First-principles data

## Cu2LaO2S2Y in P4mm
r2SCAN results
elastic constant (C11): 192 GPa
elastic constant (C12): 50.5 GPa
elastic constant (C13): 63.4 GPa
elastic constant (C33): 122 GPa
elastic constant (C44): 21.6 GPa
elastic constant (C66): 48.5 GPa

## Bi2CoTi4 in I4/mcm
r2SCAN results
percent change of axes for 1 percent of volume (a): 0.38
percent change of axes for 1 percent of volume (c): 0.24

## AuLaO3Sr in Cmcm, n-type carriers
r2SCAN + SOC results
Seebeck coefficient at 900 K (doping 1e+18 per cm³): -690 μV/K
Seebeck coefficient at 900 K (doping 1e+19 per cm³): -492 μV/K
Seebeck coefficient at 900 K (doping 1e+20 per cm³): -293 μV/K
Seebeck coefficient at 900 K (doping 1e+21 per cm³): -99 μV/K

## CoO12Ru2Sr6 in C2/m, T/K = 300
r2SCAN+U results
lattice thermal conductivity within one 100 nm grain (a): 2.2 W/(m K)
lattice thermal conductivity within one 100 nm grain (b): 2.7 W/(m K)
lattice thermal conductivity within one 100 nm grain (c): 2.2 W/(m K)

## BaGe2HfO7 in C2, T/K = 300
r2SCAN results
frequency below which heat is carried (50%): 57 cm-1
frequency below which heat is carried (90%): 175 cm-1

## LT-GePtTi
r2SCAN results
static dielectric constant: 22.5

## Ca4P4Si in P42/nmc
r2SCAN results
highest phonon frequency: 474 cm-1
highest longitudinal phonon frequency at gamma: 474 cm-1
mean phonon frequency: 219 cm-1
Debye temperature of the mean phonon frequency: 420 K
widest phonon gap: 64 cm-1
zero point energy: 40.7 meV/atom

## AgO2Y in P63/mmc, p-type carriers
HSE06 + SOC results
Seebeck coefficient at 300 K (doping 1e+18 per cm³): 800 μV/K
Seebeck coefficient at 300 K (doping 1e+19 per cm³): 602 μV/K
Seebeck coefficient at 300 K (doping 1e+20 per cm³): 403 μV/K
Seebeck coefficient at 300 K (doping 1e+21 per cm³): 203 μV/K

## BMgO3Rb in P213, p-type carriers
r2SCAN + SOC results
remark: The holes are so heavy that they may hop rather than move in bands, which the calculation assumes
Seebeck coefficient at 900 K (doping 1e+18 per cm³): 829 μV/K
Seebeck coefficient at 900 K (doping 1e+19 per cm³): 631 μV/K
Seebeck coefficient at 900 K (doping 1e+20 per cm³): 432 μV/K
Seebeck coefficient at 900 K (doping 1e+21 per cm³): 230 μV/K

## Ga2SSi in I-42d
r2SCAN results
mean longitudinal polar phonon: 37 meV

## FeNiO5P in Pnma, T/K = 300
r2SCAN+U results
cubic forces at classical thermal displacements percent of harmonic: 14
four phonon percent of heat carrying phonons scattering: 10
tunnelling percent of conductivity: 11

## CdSe4Zn3 in P-43m
r2SCAN results
specific heat at 300 K: 0.307 J/(g K)